First-principles data

We ran hybrid DFT (HSE06) on a neutral Mn vacancy in RbMnP [P4/nmm] (24-atom cell) (remark: doubtful: the result may owe much to the strain of another method's geometry) and found that its net spin moment of the cell is 18.43 μB and its largest spin moment on one atom is 3.323 μB.

We ran SCAN+rVV10 on mercury at the indium position (Hg_In) in rhombohedral InLiO₆Pb₂ [R3] (1 out of 4) and found that its net spin moment of the cell is 1.003 μB and its largest spin moment on one atom is 0.150 μB.

We ran DFT (r2SCAN) on neutral interstitial hafnium (Hfᵢ) in trigonal Hf₃S₁₀TaV [P3m1] (supercell of 45 atoms) (remark: doubtful) and found that its net spin moment of the cell is 3.41 μB.

When a neutral magnesium vacancy (V_Mg) in tetragonal FrLiMgTe₂ [I-4m2] (supercell of 25 atoms) is calculated with MS1, the net spin moment of the cell is 2 μB and the largest spin moment on one atom is 0.232 μB.